First-principles data

AlB₅P₅As (Pm, no. 6) | r2SCAN+SOC | ΔE_f: -0.27 eV per atom
GeBi₄Te₇ (P3̄m1, no. 164), -1% biaxial strain in the (0001) plane | rVV10 | energy difference ΔE with respect to the unstrained lattice: 1.377 meV/atom | mean in-plane stress σ_∥ (positive = tensile): -0.638 GPa